{"formula": "the coincidence interface of B20 CoSi(001) with bcc Ta(110)", "case": "matched at 6:15 surface cells, rotated by 1°, Ta strained by 2.7% and -3.2%", "xc": "RPBE", "remark": "not checked against measurements; an idealized interface; the interface was relaxed in a higher electronic state; its electronic or magnetic state is unsure", "W_sep for cleavage within the CoSi, interfacial CoSi layer left on the interface [J/m²]": 2.69}
{"formula": "the coincidence interface of B20 CoSi(001) with Ta-terminated WC-type TaN(0001)", "case": "matched at 8:21 surface cells, rotated by 0°, TaN strained by -0.5% and -1.5%", "xc": "DFT (r2SCAN)", "remark": "not checked against measurements; an idealized interface; the interface was relaxed in a higher electronic state; its electronic or magnetic state is unsure", "W_sep for cleavage within the CoSi, interfacial CoSi layer left on the interface [J/m²]": 3.03}
{"formula": "coincidence interface of B20 CoSi(001) with O-terminated α-quartz SiO2(0001)", "case": "periodic interface cell with 8:7 surface cells, 0° between the lattices, SiO2 strain 2.9% × 1.8%", "xc": "RPBE", "remark": "not checked against measurements; an idealized interface; a lower structure may exist; the partner has distorted; the bare oxygen-rich face may have a lower form; the interface was relaxed in a higher electronic state; its electronic or magnetic state is unsure", "W_sep for cleavage within the CoSi, interfacial CoSi layer left on the interface [J/m²]": 2.97}
{"formula": "coincidence interface of B20 CoSi(001) with Ti-terminated TiN(111)", "case": "periodic interface cell with 6:15 surface cells, 0° between the lattices, TiN strain 1.5% × -2.4%", "xc": "DFT-PBEsol", "remark": "not checked against measurements; an idealized interface; the interface was relaxed in a higher electronic state; its electronic or magnetic state is unsure", "W_sep for cleavage within the CoSi, interfacial CoSi layer left on the interface [J/m²]": 3.63}